1. amorphous oxide of Ga and Zn in the atomic ratio 1:2, O atom (bonded to 1 Ga and 2 Zn; 2.92 Å from the defect) at an O vacancy holding two H (charge 0; as two H on metals; the missing O was bonded to 1 Ga and 3 Zn; nearest metals Zn at 2.0 Å, Ga at 2.2 Å, Zn at 2.3 Å, Zn at 2.3 Å and Ga at 3.3 Å): HSE06 on r2SCAN geometries (remark: such values missed their lab check; a learned potential made the glass) ¹⁷O quadrupole coupling C_Q (eQV_zz/h) 4.56 MHz
2. amorphous oxide of Ga and Zn in the atomic ratio 1:1, O atom (bonded to 2 Ga and 1 Zn; 2.88 Å from the defect) at interstitial H (charge -1; as H on metal; nearest metals Ga at 1.6 Å, Ga at 2.5 Å, Zn at 2.7 Å, Ga at 2.8 Å and Zn at 3.0 Å): DFT (r2SCAN) (remark: such values missed their lab check; a learned potential made the glass; usually not the lowest form at this charge; includes a lasting rearrangement of the glass) ¹⁷O quadrupole coupling C_Q (eQV_zz/h) 3.99 MHz, quadrupole asymmetry parameter η 0.34
3. amorphous oxide of In and Ga in the atomic ratio 3:1, O atom (bonded to 4 In; 3.41 Å from the defect) at an O vacancy with one H 2.6 Å away (charge -1; as H on metal; the missing O was bonded to 3 In; the metals nearest to the vacant site are In at 1.6 Å, In at 2.2 Å, In at 2.5 Å, In at 2.8 Å and Ga at 3.0 Å): DFT (r2SCAN) (remark: such values missed their lab check; a learned potential made the glass; it may ionize in a larger cell; metals trap two of the electrons, and in HSE06 such forms are almost never as stable as charge +1) ¹⁷O quadrupole coupling C_Q (eQV_zz/h) -1.51 MHz, quadrupole asymmetry parameter η 0.67
4. amorphous oxide with a metal composition of In:Ga:Zn = 4:1:1, O atom (bonded to 4 In at 2.03 to 2.58 Å), pristine structure from quench run 6: LAK on r2SCAN geometries (remark: such values missed their lab check; a learned potential made the glass) ¹⁷O quadrupole coupling C_Q (eQV_zz/h) 2.09 MHz